{"formula": "TiNbMnRu", "sg": "F-43m", "case": "(110) surface, 4.3 Å film", "xc": "PBEsol", "E_vac − EF [eV]": 4.42}
{"formula": "rock-salt tin(II) telluride", "xc": "HSE06", "theoretical bandgap [eV]": 0.18, "experimental value": "band gap = 0.3 eV (NaCl type)"}
{"formula": "Ni2Al9", "sg": "P21/c", "case": "neutral Al vacancy (site 5 of 5), 44-atom cell", "xc": "HSE06", "electronic density of states near the Fermi level (within about 0.4 eV) [states/eV per atom]": 0.253}
{"formula": "Au6Zn8Sn", "sg": "R-3", "case": "Co substituting for Zn (6-fold site), 1 in 16", "xc": "PET-OMat-S (machine-learned potential)", "substitution energy E_sub [eV]": 1.59}
{"formula": "tetragonal IrCoPtAl", "sg": "P4mm, tetragonal", "xc": "LDA", "net magnetization [μ_B/atom]": 0.60}
{"formula": "orthorhombic AgCu3", "sg": "Imma, orthorhombic", "case": "(001) slab, slab thickness = 7.4 Å", "xc": "HSE06", "E_vac − EF [eV]": 4.14}
{"formula": "tetragonal RbSrSb", "sg": "P4/nmm, tetragonal", "case": "(100) slab, slab thickness = 5.6 Å", "xc": "r2SCAN", "theoretical minimum direct energy gap [eV]": 1.068}
{"formula": "tetragonal YBiO2I2", "sg": "P4mm, tetragonal", "xc": "BEEF-vdW", "hole eff. mass (directional harmonic avg.) [m0]": 0.697, "VRH shear modulus G [GPa]": 14.57, "E_VRH [GPa]": 36.34, "elastic modulus C11 [GPa]": 98.05, "elastic modulus C12 [GPa]": 26.98}
{"formula": "hexagonal Mg3Zr", "sg": "P63/mmc, hexagonal", "case": "neutral zirconium-site vacancy, 24-site supercell, μ_Zr at the Zr-rich limit", "xc": "HSE06", "remark": "doubtful: it includes the strain energy of another functional's geometry", "energy of formation [eV]": 0.94}
{"formula": "orthorhombic Ni2AgCu5", "sg": "Pmm2, orthorhombic", "case": "(110) slab, slab thickness = 8.3 Å", "xc": "GAM", "electronic density of states near the Fermi level (within about 0.2 eV) [states/eV per atom]": 0.528}
{"formula": "InSnBr3", "sg": "R3c", "case": "(11-20) surface, 4.0 Å film", "xc": "HISS", "remark": "doubtful: it includes the strain energy of another functional's geometry", "surface energy σ [J/m2]": 0.06}
{"formula": "monoclinic SrMg8Zn4", "sg": "C2/m, monoclinic", "case": "neutral antisite magnesium on the zinc sublattice, supercell of 26 atoms", "xc": "MS-PBEl", "remark": "doubtful", "electronic density of states near the Fermi level (within about 0.4 eV) [states/eV per atom]": 0.378}